C₁₁H₁₃N₃O₈ (#2) by HSE => calculated band gap 4.2 eV
Ta6NiRh5 (Immm) by r²SCAN => mean Bader basin volume V_Bader of Ta 13.9 Å³, mean Bader basin volume V_Bader of Ni 13.5 Å³, mean Bader basin volume V_Bader of Rh 17.4 Å³
TaNbGe4 (C2/m) by r²SCAN => density of states at the Fermi level with spin-orbit coupling 0.27 per eV per atom
Sc4CoRh3 (Pmmm) by r²SCAN => ρλ figure of merit along the worst transport axis 27.1 ×10⁻¹⁶ Ω m²
NdCoSi (P4/nmm) by r²SCAN => density of states at the Fermi energy 0.32 per eV per atom
Sc₂RuGa₃ (#166) by r²SCAN => volume-normalized absorption cross section of a small nanosphere in water (400–700 nm) 17 μm²/μm³, volume-normalized absorption cross section of a small nanosphere in water (700–1350 nm) 6.1 μm²/μm³
V₂FeCo (#123) by r²SCAN => CIELAB lightness 79, color coordinate a* -1, b* value -3, C*ab 3
CuCo2F9 (C2) by r2SCAN+U => shortest Co–F bond length 1.83 angstrom, shortest Cu–F bond length 1.87 angstrom
CaZn₂Sn₂ (#12) by r²SCAN => K0 55 GPa
BaAg₂Bi₂O₆ (#12) by r²SCAN => stiffness matrix element C44 1.2 GPa, stiffness matrix element C55 5.4 GPa, stiffness matrix element C66 24.2 GPa, stiffness matrix element C15 -0.5 GPa, stiffness matrix element C25 -2.6 GPa, stiffness matrix element C35 -3.3 GPa
Li₆HgSn (#166) by r²SCAN => reflectance at a wavelength of 450 nm 22 %, reflectance at a wavelength of 550 nm 64 %, reflectance at a wavelength of 633 nm 70 %, reflectance at a wavelength of 650 nm 71 %
Si₆O₇Cl₁₀ (#11) by r2SCAN+rVV10 shifted to the HSE06 gap => long-wavelength refractive index 1.61, ε∞ 2.58, refractive index at 589 nm 1.62, Δn (long-wavelength limit) 0.077, optical anisotropy Δn (589 nm) 0.081, νd 61
C₁₄H₁₂ClIN₂O₃ (#2) by r2SCAN+rVV10 => effective mass mn* for electrons 11° away from the a axis 2.9 m0, electron effective mass along a direction 12° from [001] 7.9 m0, me* at 3° from the (010) plane normal 32 m0
Sr3In4Ga2 (C2/m) by r²SCAN => ε′(633 nm) 1.7, imaginary part of the dielectric function at 633 nm 28
ScZn₈ (#139) by r²SCAN => ħω_p (intraband, unscreened) 5.63 eV, smallest principal Drude plasma energy ħω_p 4.95 eV, lowest plasmon frequency 12.83 eV, −Re(ε)/Im(ε) at a wavelength of 633 nm 0.82, solar-weighted absorptance of an optically thick sample 26 %, VLT (10 nm film) 15 %
MnS₆F₂ (#12) by r2SCAN+rVV10 => effective mass of holes in a direction inclined at 21° to [101̄] 1.8 m0, effective mass of holes in a direction inclined at 26° to [101] 3.2 m0, effective mass of holes in the b direction 3.6 m0